Ta3Mo13 (space group Amm2)
functional: r2SCAN meta-GGA
mean Bader atomic volume of tantalum: 14.9 Å3
mean Bader atomic volume of molybdenum: 16.3 Å3

petedunnite (CaO6Si2Zn) (space group C2/c, no. 15)
functional: r2SCAN meta-GGA
mean Bader atomic volume of calcium: 11.7 Å3
mean Bader atomic volume of zinc: 8.5 Å3
mean Bader atomic volume of silicon: 2.8 Å3
mean Bader atomic volume of oxygen: 14.2 Å3

HN2P (space group P2/c, no. 13)
functional: r2SCAN meta-GGA
mean Bader atomic volume of phosphorus: 3.3 Å3
mean Bader atomic volume of nitrogen: 15.6 Å3
mean Bader atomic volume of hydrogen: 2.9 Å3

Cu3Ni2Ti3 (space group P-62m, no. 189)
functional: r2SCAN meta-GGA
mean Bader atomic volume of titanium: 9.9 Å3
mean Bader atomic volume of nickel: 15.3 Å3
mean Bader atomic volume of copper: 15.7 Å3

TaRhB (space group Cmcm)
functional: r2SCAN meta-GGA
mean Bader atomic volume of tantalum: 11.8 Å3
mean Bader atomic volume of rhodium: 16.2 Å3
mean Bader atomic volume of boron: 8.6 Å3

Ge3Ni4Y2Zn (space group P-4m2, no. 115)
functional: r2SCAN meta-GGA
mean Bader atomic volume of yttrium: 14.9 Å3
mean Bader atomic volume of nickel: 14.8 Å3
mean Bader atomic volume of zinc: 14.1 Å3
mean Bader atomic volume of germanium: 17.9 Å3

IrNiSc (space group Imma, no. 74)
functional: r2SCAN meta-GGA
mean Bader atomic volume of scandium: 10.5 Å3
mean Bader atomic volume of nickel: 13.2 Å3
mean Bader atomic volume of iridium: 21.1 Å3

CaNi4Zn (space group F-43m, no. 216)
functional: r2SCAN meta-GGA
mean Bader atomic volume of calcium: 11.3 Å3
mean Bader atomic volume of nickel: 13.6 Å3
mean Bader atomic volume of zinc: 14.5 Å3